MACE-MPA-0 (machine-learned potential) run on Nb₆Ga₂C [P4/mmm] finished: elastic constant C44 = 89.36 GPa, Poisson's ratio (Hill average) = 0.350, longitudinal speed of sound in a polycrystal = 5.887 km/s, transverse speed of sound in a polycrystal = 2.824 km/s, elastic Debye temperature = 374.6 K